Computed values

Formula, Symmetry, Method, Remark, Result
Y2MoO6, C2/c, HSE06, -, optical dielectric constant 4.10; RI 2.02; Δn 0.070; reflectance in the transparent region below the gap 0.115; electronic polarizability 13.9 Å³ per formula unit
SrBiAlS4, P21/m, HSE06, -, optical dielectric constant 6.23; RI 2.50; Δn 0.170; reflectance in the transparent region below the gap 0.183; electronic polarizability 25.7 Å³ per formula unit
KFeSe2, C2/c, r²SCAN+rVV10 and HSE06, -, optical dielectric constant 5.46; vibrational part of the static dielectric constant 3.23; RI 2.34; Δn 0.487; reflectance in the transparent region below the gap 0.160; electronic polarizability 15.4 Å³ per formula unit
SrIn2S4, #66, HSE06, -, optical dielectric constant 5.06; RI 2.25; Δn 0.281; reflectance in the transparent region below the gap 0.148; electronic polarizability 24.7 Å³ per formula unit
YCrF6, #225, HSE06, -, optical dielectric constant 2.03; RI 1.43; Δn 0.000; reflectance in the transparent region below the gap 0.031; electronic polarizability 8.29 Å³ per formula unit
Ruddlesden-Popper Ba2ZrO4, I4/mmm, r²SCAN, -, optical dielectric constant 4.15; vibrational part of the static dielectric constant 31.4; RI 2.04; Δn 0.032; reflectance in the transparent region below the gap 0.117; electronic polarizability 14.5 Å³ per formula unit
Mg2ScSbO6, #146, HSE06, -, optical dielectric constant 3.52; RI 1.88; Δn 0.012; reflectance in the transparent region below the gap 0.093; electronic polarizability 12.0 Å³ per formula unit
AgIn(BF4)2, P-3, r²SCAN, has imaginary modes, optical dielectric constant 2.24; RI 1.50; Δn 0.011; reflectance in the transparent region below the gap 0.040; electronic polarizability 12.6 Å³ per formula unit; frequency of the highest polar LO mode 1123 cm⁻¹
C18H32MnN2O8P2, #2, HSE06, -, optical dielectric constant 2.59; RI 1.61; Δn 0.189; reflectance in the transparent region below the gap 0.054; electronic polarizability 46.1 Å³ per formula unit
Lu5Ru2O12, #12, r²SCAN and PBEsol+U, -, optical dielectric constant 6.21; vibrational part of the static dielectric constant 12.1; RI 2.49; Δn 0.373; reflectance in the transparent region below the gap 0.183; electronic polarizability 35.5 Å³ per formula unit
AgIn3Sn2S8, #160, HSE06, -, optical dielectric constant 8.23; RI 2.87; Δn 0.336; reflectance in the transparent region below the gap 0.233; electronic polarizability 56.3 Å³ per formula unit
Mg3AsN, #127, r²SCAN, -, optical dielectric constant 8.57; vibrational part of the static dielectric constant 20.7; RI 2.93; Δn 0.011; reflectance in the transparent region below the gap 0.241; electronic polarizability 12.7 Å³ per formula unit
SmEr3S6, P21/m, r²SCAN, -, optical dielectric constant 6.36; vibrational part of the static dielectric constant 9.24; RI 2.52; Δn 0.043; reflectance in the transparent region below the gap 0.187; electronic polarizability 35.1 Å³ per formula unit
Ag3Sc(AsO4)2, #12, HSE06, -, optical dielectric constant 3.71; RI 1.93; Δn 0.044; reflectance in the transparent region below the gap 0.100; electronic polarizability 21.2 Å³ per formula unit
Sr3SbAs, #14, r²SCAN and r²SCAN+rVV10, -, optical dielectric constant 8.11; vibrational part of the static dielectric constant 7.43; RI 2.85; Δn 0.019; reflectance in the transparent region below the gap 0.231; electronic polarizability 29.5 Å³ per formula unit
PrCu3Fe4O12, #204, HSE06, -, optical dielectric constant 7.60; RI 2.76; Δn 0.000; reflectance in the transparent region below the gap 0.219; electronic polarizability 33.4 Å³ per formula unit
ZnNiO2, #166, r²SCAN+U and HSE06, -, optical dielectric constant 4.67; vibrational part of the static dielectric constant 12.1; RI 2.16; Δn 0.009; reflectance in the transparent region below the gap 0.135; electronic polarizability 4.97 Å³ per formula unit
Sr4ZrN4, #2, r²SCAN, -, optical dielectric constant 5.65; vibrational part of the static dielectric constant 10.6; RI 2.38; Δn 0.077; reflectance in the transparent region below the gap 0.166; electronic polarizability 25.8 Å³ per formula unit
AgPSe3F6, C2/m, r²SCAN and r²SCAN+rVV10, -, optical dielectric constant 3.55; vibrational part of the static dielectric constant 3.73; RI 1.88; Δn 0.220; reflectance in the transparent region below the gap 0.094; electronic polarizability 19.5 Å³ per formula unit
Y3Ga5SiO14, #143, HSE06, -, optical dielectric constant 3.45; RI 1.86; Δn 0.027; reflectance in the transparent region below the gap 0.090; electronic polarizability 29.3 Å³ per formula unit
MgCr2Ge4O12, #5, HSE06, -, optical dielectric constant 3.44; RI 1.85; Δn 0.014; reflectance in the transparent region below the gap 0.090; electronic polarizability 23.9 Å³ per formula unit
BaCuTeO6, #149, HSE06, -, optical dielectric constant 5.72; RI 2.39; Δn 0.728; reflectance in the transparent region below the gap 0.168; electronic polarizability 19.3 Å³ per formula unit
C4H4Li2O6, #9, HSE06, -, optical dielectric constant 2.37; RI 1.54; Δn 0.108; reflectance in the transparent region below the gap 0.045; electronic polarizability 10.7 Å³ per formula unit
C18H20MnN4O8, #2, HSE06, -, optical dielectric constant 2.75; RI 1.66; Δn 0.318; reflectance in the transparent region below the gap 0.061; electronic polarizability 40.8 Å³ per formula unit